VASP (PBEsol with hybrid band edges) run on Li-doped (10^16 cm⁻³) CuI alloyed with 20% CuBr and grown at 225 °C with an anion share of 0.7 finished: common logarithm of the number of holes per cubic centimeter = 18.37, EA − EV = 0.167 eV
Our DFT code (r²SCAN) run on solid solution of 10% Si in Ge grown at 600 °C and containing 10^20.15 Ga dopant atoms per cm³ finished: common logarithm of the number of holes per cubic centimeter = 20.15, EA − EV = 0.0116 eV, log₁₀ of the solubility C_sol in cm⁻³ = 20.71, supersaturation of the dopant = -0.357 eV
Our DFT code (r²SCAN) run on SnSe with 10^17.5 sodium dopant atoms per cubic centimetre, synthesized at 300 °C with the anion share set to 1 finished: common logarithm of the number of holes per cubic centimeter = 19.36, supersaturation of the dopant = -0.367 eV
VASP (PBEsol) run on (Mg, Te) co-doped GaAs–25% AlAs (10^18.6 cm⁻³ Mg, 10^17.55 cm⁻³ Te) annealed at 400 °C after growth at 400 °C in 10^−1 bar of hydrogen at anion share 1 finished: common logarithm of the number of holes per cubic centimeter = 18.56, log10 of the compensating charge density in e/cm³ = 17.23, log₁₀ of the solubility C_sol in cm⁻³ = 16.49, supersaturation of the dopant = 0.124 eV
VASP (PBEsol) run on Zn-doped (10^16.6 cm⁻³) AlP alloyed with 47% InP and grown at 720 °C with an anion share of 0.9 finished: common logarithm of the number of holes per cubic centimeter = 16.57, log10 of the compensating charge density in e/cm³ = 15.07, log₁₀ of the solubility C_sol in cm⁻³ = 18.85, supersaturation of the dopant = -0.532 eV
HSE (33% exchange) defect energies with mass action run on ZnTe (As doping 10^19.87/cm³, In doping 10^18.7/cm³, growth temp. 1000°C, anion share 0.34) finished: common logarithm of the number of holes per cubic centimeter = 19.82, log10 of the compensating charge density in e/cm³ = 18.39, log₁₀ of the solubility C_sol in cm⁻³ = 19.67, supersaturation of the dopant = 0.112 eV
VASP (PBEsol with hybrid band edges) run on BP with 10^17 beryllium dopant atoms per cubic centimetre, synthesized at 900 °C with the anion share set to 0.5 finished: common logarithm of the number of holes per cubic centimeter = 16.93, log₁₀ of the solubility C_sol in cm⁻³ = 18.31, supersaturation of the dopant = -0.556 eV
Our DFT code (r²SCAN) run on 4H polytype of SiC containing 10^19.45 Al dopant atoms/cm³ after growth at 2200 °C in a 10^−1 bar hydrogen ambient with anion share 1 (remark: hydrogen from H2 or its compound with the anion, whichever gives it the lower chemical potential) finished: common logarithm of the number of holes per cubic centimeter = 18.70, log10 of the compensating charge density in e/cm³ = 14.28, log₁₀ of the solubility C_sol in cm⁻³ = 20.65, supersaturation of the dopant = -1.15 eV